DFT results

Measurements on undoped BaTiO3 (tetragonal, P4mm) find a band gap of 3.3 eV.
Q: What does r2SCANh give for a Pb substitutional on Ba in orthorhombic perovskite BaTiO$_{3}$ (1/8 substitution) (remark: doubtful: the step to a band edge, which was taken from another method's bands, may not hold here)?
A: The theoretical widest gap near the Fermi level is 3.331 eV and the theoretical gap between filled and empty levels is 3.331 eV.

Task: estimate the PBE result for the (11$\bar{2}$0) face of AuInSn in P3m1 (3.7-Å-thick slab).
Answer: mean distance to the nearest neighbour 2.746 Å, distance between the film's outermost nuclei 1.840 Å and shortest distance between two atoms 2.729 Å

Task: estimate the SevenNet-0+D3(BJ) (machine-learned potential) result for neutral antisite S on the Br sublattice in demicheleite-(Br) (BiSBr) (vs. pure elements, 24 atoms/cell).
Answer: defect formation energy 1.40 eV

Q: What does PBE+D3 give for the (110) face of CdO in F$\bar{4}$3m (9.0-Å-thick slab)?
A: The ionization potential is 5.61 eV.

Task: estimate the HSE06@PBE result for the (001) face of β-PtI$_{2}$ in P2$_{1}$/c (10.2-Å-thick slab).
Answer: electron affinity 5.15 eV

Q: What does HSE06@PBE give for the (11-20) surface of CdZnS2 in P3m1 (5.9 Å film)?
A: The theoretical band gap is 3.33 eV.

Q: What does PBE give for SnSi$_{2}$CGe$_{2}$ in Imm2 (remark: doubtful: it includes the strain energy of another functional's geometry)?
A: The energy of formation is 0.39 eV per atom.

Task: estimate the PBE result for the (001) face of Ta$_{2}$TiC$_{3}$ in Immm (18.8-Å-thick slab).
Answer: mean distance to the nearest neighbour 2.182 Å, distance between the film's outermost nuclei 17.25 Å and shortest distance between two atoms 2.092 Å

Task: estimate the PBE0 result for a neutral F vacancy (site 6 of 8) in Li4Co3OF8 in Cm (48-atom cell).
Answer: theoretical widest gap near the Fermi level 3.037 eV, theoretical gap between filled and empty levels 3.037 eV, net spin moment of the cell 26 μB and largest spin moment on one atom 2.660 μB

Q: What does SCAN give for a 2D sheet of ordered GaTe$_{0.5}$Se$_{0.5}$ in P6$_{3}$mc (1-layer-thick film)?
A: The hole mass (harmonic mean over directions) is 0.195 m_e.

Task: estimate the HSE06@PBE result for the (11$\bar{2}$0) face of ferroelectric LiTaO$_{3}$ (5.2-Å-thick slab).
Answer: electron affinity 1.94 eV

Q: What does PBE give for the (10-10) surface of 4H-SiC in P63mc (10.7 Å film, hydrogen-capped)?
A: The electron affinity is 2.42 eV.